DFT results

1. V_O + SH complex near the a-HfO2/a-In2O3 interface, at a depth of 0.6 Å in amorphous In2O3 from interface 1: HSE06 (remark: one site in one model; the glass itself may hold the carrier; the passivant doesn't stay bonded at the defect; includes a wider rearrangement of the stack; its depth differs with its charge; this method missed its lab check) E(+6/+5) − EV, with EV of amorphous In2O3 1.27 eV, E(+5/+3) − EV, with EV of amorphous In2O3 1.41 eV